Formula	Symmetry	Functional	Result
cubic perovskite AgMgF3	Pm-3m	DFT (r2SCAN)	electric field gradient (EFG) Vzz at silver nuclei 0.00 ×10²¹ V/m²; electric field gradient (EFG) Vzz at magnesium nuclei 0.00 ×10²¹ V/m²; electric field gradient (EFG) Vzz at fluorine nuclei 2.17 ×10²¹ V/m²; F-site field-gradient asymmetry parameter 0.00
PdGa2	Cmce	DFT (r2SCAN)	electric field gradient (EFG) Vzz at palladium nuclei -3.45 ×10²¹ V/m²; Pd-site field-gradient asymmetry parameter 0.05; magnitude of the Pd quadrupole coupling constant 55.1 MHz; highest-frequency Pd NQR line 16.5 MHz
BaSn(AsO₄)₂	C2/m	DFT (r2SCAN)	electric field gradient (EFG) Vzz at arsenic nuclei -7.19 ×10²¹ V/m²; As-site field-gradient asymmetry parameter 0.05; magnitude of the As quadrupole coupling constant 54.1 MHz; highest-frequency As NQR line 27.1 MHz
SrNiIn₆	P4/mmm	DFT (r2SCAN)	electric field gradient (EFG) Vzz at strontium nuclei 3.54 ×10²¹ V/m²; Sr-site field-gradient asymmetry parameter 0.00; magnitude of the Sr quadrupole coupling constant 26.1 MHz; highest-frequency Sr NQR line 4.35 MHz; electric field gradient (EFG) Vzz at nickel nuclei -1.12 ×10²¹ V/m²; Ni-site field-gradient asymmetry parameter 0.00